{"compound": "single Ir adatom at an A-type step on Ir(111) with Ag in every other edge site", "method": "RPBE", "remark": "the adatom is metastable, as it's lower once it enters or rearranges the surface; the added element's arrangement is assumed", "step attachment energy at the ascending step edge, relative to the terrace (negative if bound to the step) [eV]": -0.917}
{"compound": "the reaction AlH3(N(CH3)3)* → AlH3* + N(CH3)3* on Al/Ni-terminated NiAl(110) precovered with 1.8 (Cp) per nm²", "system": "1.64 nm² cell", "method": "harmonic transition-state theory on rev-vdW-DF2", "remark": "this method missed its lab check on clean surfaces' barriers; only an estimate, as no saddle converged; may be too fast, as any rise to the separated fragments isn't counted", "log10 of the forward rate constant in s⁻¹ at 200 °C": 5.4, "log10 of the forward rate constant in s⁻¹ at 300 °C": 6.9, "log10 of the forward rate constant in s⁻¹ at 400 °C": 8.0, "log10 of the reactive sticking coefficient at 300 °C, neglecting site blocking by the layer": 0.0}
{"compound": "gas-phase EI fragmentation pathway CHFBrI + e⁻ → CHFBr + I⁺ + 2e⁻", "method": "ωB97M-V//ωB97X-D3(BJ)", "thermochemical threshold at 0 K [eV]": 12.36}
{"compound": "one Ga atom on a free-standing octahedral (1T) HfS₂ monolayer missing one S atom from the upper face and a nearest S atom from the lower face", "system": "at its landing site", "method": "r2SCAN+rVV10", "Q_B(Ga) [e]": 0.20, "shortest Ga-S distance [Å]": 2.68, "shortest Ga-Hf distance [Å]": 3.16}